Crystal  Space group  System  Functional  Highest spin magnetic moment among all atomic sites [Bohr magnetons]
tetragonal CrPO5  #85  -  DFT-LDA  0.713
tetragonal Cs2MnF2Cl4  #139  -  DFT (PBEsol)  2.521
tetragonal CeCuOTe  #129  -  DFT (PBEsol)  0.897
monoclinic NaMn3O6  #12  (010) slab, 8.4 Å slab  r2SCAN+rVV10  3.286
SbVO4  I41md  -  PBEsol+U  1.899
rhombohedral MgGd3O  #166  Ca_Mg defect, substituted fraction x = 1/6  HSE06 hybrid DFT  7.178
rhombohedral Ca3Zn5Ru2O12  #155  -  v2-sregTM  1.417
M-type GdTaO4  -  (110) slab, 14.4 Å slab  N12  6.751